{"formula": "Ti4NiAl7", "sg": "Immm", "xc": "DFT-PBEsol", "formation energy from the elements [eV/atom]": -0.46}
{"formula": "hexagonal Sr2ZnHg2Al", "sg": "P-6m2, #187", "xc": "DFT (r2SCAN)", "remark": "doubtful: the cell and its end members may not have kept one structure", "ΔH_mix relative to Sr2Zn3Al (P-6m2) and Sr2Hg3Al (P-6m2) [meV per atom]": -25.39}
{"formula": "tetragonal Zr2N2O", "sg": "I4/mmm, #139", "case": "neutral native N interstitial, 25-site supercell", "xc": "DFT (LDA)", "total magnetization of the cell [Bohr magnetons]": 1, "largest atomic spin magnetic moment [Bohr magnetons]": 0.597}
{"formula": "rhombohedral SrIn2SnO6", "sg": "R3, #146", "case": "Sr-site Ba, 1/4 substitution", "xc": "DFT (r2SCAN)", "energy of substitution [eV]": 0.61}